Computed values

Compound & Symmetry & System & Functional & Remark & Result \\
\hline
calcium metatantalate (CaTa$_2$O$_6$) & No. 12 & - & v2-sregTM & doubtful & directionally averaged hole effective mass (harmonic mean) 1.403 m0 \\
NaLiMoO4 & I-4 & - & PET-OMat-S (machine-learned potential) & - & atomic volume 17 Å³/atom \\
BaNiS2O8 & R-3 & - & PBEsol & - & enthalpy of formation -1.8 eV per atom \\
Ti3Cu5 & Cmmm & - & MACE-MPA-0 (machine-learned potential) & - & Voigt–Reuss–Hill shear modulus 31.14 GPa; Hill Young's modulus E$_H$ 86.37 GPa; ν$_{VRH}$ 0.387; polycrystalline longitudinal elastic wave velocity v$_l$ 4.974 km s⁻¹; transverse elastic wave velocity in the polycrystal 2.137 km s⁻¹; Θ$_D$ (elastic) 298.0 K \\
MnPd & No. 123 & +3% biaxial strain in the (001) plane, other dimensions held & PBEsol & not the ground state & mean nearest-neighbour (NN) spacing 2.717 angstrom; minimum first-shell coordination distance d$_{min}$ of Pd 2.717 angstrom; distance from palladium to the furthest atom in its first coordination sphere 2.997 angstrom \\
MnNbS$_4$ & No. 10 & - & r²SCAN+D3(BJ) & - & crystal density 3.875 g/cm3; mean nearest-neighbour (NN) spacing 2.395 angstrom; cell parameter a 5.913 angstrom; unit-cell parameter b 3.427 angstrom; c-axis length 6.122 angstrom; conventional unit-cell parameter β 107.5 ° \\
MnCu$_2$SO$_6$ & No. 146 & - & AM05 & doubtful & electronic DOS in a window of about ±0.2 eV centered on the Fermi energy 0.349 states/eV per atom; spin polarisation near the Fermi level 87.92 %; maximum local spin moment 4.139 μB \\
Ca$_2$WSeO$_8$ & No. 13 & +2.25% uniaxial strain along [100] & HSE06 & - & cell parameter a 5.283 angstrom; unit-cell parameter b 11.47 angstrom; c-axis length 5.155 angstrom; crystal density 5.007 g/cm3; mean nearest-neighbour (NN) spacing 1.837 angstrom; minimum first-shell coordination distance d$_{min}$ of O 1.648 angstrom \\